{"compound": "trigonal MnFeNi", "space_group": "P3m1, #156", "method": "GGA-PBEsol", "mean atomic volume [Å3/atom]": 10}
{"compound": "α-disodium disulfide (10-10)", "space_group": "P-62m, #189", "system": "17.6 Å thick film", "method": "PBE0@PBE", "theoretical smallest valence-to-conduction band gap at the same k-point [eV]": 3.019}
{"compound": "rhombohedral ordered ZnSe0.4Te0.6", "space_group": "R3m, #160", "method": "PET-MAD-S 1.6+D3(BJ) (machine-learned potential)", "bulk modulus B [GPa]": 54}
{"compound": "PtNiGeSi", "space_group": "P4mm", "system": "(110) surface, 4.7 Å film", "method": "GGA-PBE", "remark": "doubtful: it includes the strain energy of another functional's geometry", "surface energy σ [J m-2]": 0.6}